DFT results

tetragonal SrVHO₂ (space group No. 123)
functional: DFT-r2SCAN
magnetic moment per atom: 0.0 μB per atom

triclinic MnAsO₂ (space group No. 2)
functional: r²SCAN+U
magnetic moment per atom: 0.0 μB per atom

orthorhombic NbNiRuPt (space group No. 47)
functional: DFT-r2SCAN
magnetic moment per atom: 0.2 μB per atom

monoclinic LiCo(CO₃)₂·4H₂O (space group No. 9)
functional: r²SCAN+U+rVV10
magnetic moment per atom: 0.0 μB per atom